First-principles data

With HSE06 + SOC, we obtain for negative charge carriers (e⁻) in LiMoS₂ in P1̄ a Seebeck coefficient (1e+18 cm⁻³ doping, 900 K) of -753 uV/K, a Seebeck coefficient (1e+19 cm⁻³ doping, 900 K) of -556 uV/K, a Seebeck coefficient (1e+20 cm⁻³ doping, 900 K) of -359 uV/K and a Seebeck coefficient (1e+21 cm⁻³ doping, 900 K) of -166 uV/K.